rhombohedral BaTiO3 (No. 160), sheared by +4.5% between the [0001] and [11-20] axes by LDA → calculated band gap E_g 2.25 eV [measured: unstrained BaTiO3 (P4mm): band gap = 3.3 eV]
KLaHf2O6 (No. 225), pressurized to 12 GPa by GGA-PBE → calculated band gap E_g 2.87 eV
H3Cu2O3Cl (No. 166), biaxially strained by +2.4% in the (10-10) plane, cell otherwise fixed by r²SCAN → calculated band gap E_g 0.00 eV
NaCuH2S2 (No. 49), biaxially strained by +1% in the (010) plane by HSE03 → calculated band gap E_g 2.84 eV
CdSSe4 (No. 31) by PBE+D3(BJ) → calculated band gap E_g 0.53 eV
HfOS (P213) by HSE → calculated band gap E_g 3.99 eV
Cu2Al2Se3Te (C2) by HSE → calculated band gap E_g 1.96 eV
L10 NiZn (No. 123), biaxially strained by +1% in the (001) plane by r²SCAN → calculated band gap E_g 0.00 eV
LiIr6P4 (No. 187), lattice fixed to that of LiCo6P4 by GGA-PBE → calculated band gap E_g 0.00 eV
CsMgF3 (Pm-3m), +2.4% biaxial strain in the (001) plane by GW (G0W0 from PBE) → calculated band gap E_g 10.26 eV
Ag5PdSn2 (No. 25) by r²SCAN → calculated band gap E_g 0.00 eV
Bi2Sb2Se3Te3 (No. 8), -1% [010] uniaxial strain by HSE06@PBE → calculated band gap E_g 0.45 eV